Computed values

[a learned potential, quasi-harmonic to first order, on a structure that the potential relaxed and DFT didn't] LuBe2B6 (Immm): MLIP-predicted CLTE at T = 300 K, averaged over the three axes = 7.6 ppm/°C, MLIP-predicted mean CLTE, 300 K to 1000 K = 10.1 ppm/°C, Grüneisen γ (300 K, ML potential) = 1.28, (∂P/∂T)_V at 300 K from a machine-learned interatomic potential = 3.91 MPa/K, MLIP-predicted coefficient of thermal expansion α_a at 300 K = 7.0 ppm/°C, MLIP-predicted axial thermal expansion coefficient α_b at 300 K = 13.5 ppm/°C
[a learned potential, quasi-harmonic to first order, on a structure that the potential relaxed and DFT didn't] Mg4Pd2Cu3In (P4/mmm, #123): MLIP-predicted CLTE at T = 300 K, averaged over the three axes = 19.5 ppm/°C, Grüneisen γ (300 K, ML potential) = 2.00, (∂P/∂T)_V at 300 K from a machine-learned interatomic potential = 4.96 MPa/K, MLIP-predicted coefficient of thermal expansion α_a at 300 K = 18.8 ppm/°C, MLIP-predicted axial thermal expansion coefficient α_b at 300 K = 18.8 ppm/°C, thermal expansion coefficient along the c axis at 300 K from a machine-learned potential = 21.1 ppm/°C
[a learned potential, quasi-harmonic to first order, on a structure that the potential relaxed and DFT didn't] Ti3W2Ga3H (P63/mcm, #193): MLIP-predicted CLTE at T = 300 K, averaged over the three axes = 11.9 ppm/°C, MLIP-predicted mean CLTE, 300 K to 1000 K = 13.0 ppm/°C, Grüneisen γ (300 K, ML potential) = 2.33, (∂P/∂T)_V at 300 K from a machine-learned interatomic potential = 6.03 MPa/K, MLIP-predicted coefficient of thermal expansion α_a at 300 K = 11.2 ppm/°C, MLIP-predicted axial thermal expansion coefficient α_b at 300 K = 11.2 ppm/°C
[a learned potential, quasi-harmonic to first order, on a structure that the potential relaxed and DFT didn't] Pr2MgCu6 (C2/m, #12): MLIP-predicted CLTE at T = 300 K, averaged over the three axes = 17.8 ppm/°C, MLIP-predicted mean CLTE, 300 K to 1000 K = 18.3 ppm/°C, Grüneisen γ (300 K, ML potential) = 1.78, (∂P/∂T)_V at 300 K from a machine-learned interatomic potential = 4.17 MPa/K